Simulation summary

According to MACE-MPA-0 (machine-learned potential), S1 Se1 Sn2 [R-3m, rhombohedral] has an average volume per atom of 26.4 A^3/atom.
At the PBEsol level, a sheet of AgBiPCl (under +1% of biaxial strain in its plane) shows an a of 3.808 Å and a height difference Δz between the highest and lowest atoms of 4.440 Å.
According to r²SCAN, a (100) thin film of B2 Fe1 Mn1 (roughly 7 angstroms thick, using the ordered phase's crystallographic axes, outermost iron atoms replaced by vanadium) has an electronic DOS in a window of about ±0.2 eV centered on the Fermi energy of 0.389 states/eV per atom, a spin polarization around the Fermi energy of 24.48 % and a max. atomic spin moment ms of 2.906 μ_B.
At the PBEsol level, Ni substituting for Cu in CuInSTe [R3m] (1 in 7) shows an electronic DOS in a window of about ±0.4 eV centered on the Fermi energy of 0.298 states/eV per atom.
At the PBE level, the (110) facet of L10 CoPt [P4/mmm, tetragonal] (5.6 Å thick film) shows a work function of 4.99 eV.
According to r²SCAN, a neutral Cl vacancy defect in Cl1 Cs1 I1 Rb1 [P4mm, tetragonal] (calculated in a cell of 32 atoms) has a mean outward NN displacement Δr around the defect of 0.195 Å and a largest host-atom relaxation distance of 0.739 Å.
At the PBE+D3(BJ) level, S5 Se3 Ta2 W2 [Cm, monoclinic] shows an a of 25.10 Å, a unit cell dimension b of 3.278 Å and a lattice parameter c of 5.679 Å.
At the LDA level, the (010) surface of In2BrI [Amm2] (7.0 Å film) shows a specific surface energy of 0.28 J/m^2.
According to PBEsol, Al1 In1 N4 Sc2 [Cm, monoclinic] has an a of 10.39 Å, a unit cell dimension b of 3.131 Å, a lattice parameter c of 5.396 Å, a density ρ of 5.518 g cm⁻³, a mean nearest-neighbour distance of 2.153 Å and a conventional-cell β of 99.47 deg.
According to LDA, a 2D slab of Sb2 Te3 [Pnma, orthorhombic] (1 ML) has an E_vac − E_CBM of 4.30 eV.
At the PBE level, Co2 Si2 Ti1 V1 [Pmn21, orthorhombic] shows an a of 3.622 Å, a unit cell dimension b of 6.034 Å, a lattice parameter c of 6.876 Å, a density ρ of 6.030 g cm⁻³, a mean nearest-neighbour distance of 2.359 Å and a minimum interatomic distance of 2.257 Å.
According to PBE, Hg2Zn2SeSTe2 [Pm] has an average bond length from S to its 4 closest atoms of 2.513 Å and an average bond length from Se to its 4 closest atoms of 2.612 Å.